DFT results

Hg1 Se2 Te1 Zn2 (space group #156), (11-20) face, 6.3 Å thick film
functional: HSE06
surface energy: 0.25 J/m²

Au3 Ba1 Ge1 (space group #129), In substitutional on Au (In<sub>Au</sub>) (site 1 of 3), doped with 16.7% indium
functional: GGA-PBEsol
density of electronic states g(E) within roughly 0.4 eV on either side of the Fermi level: 0.438 states/eV per atom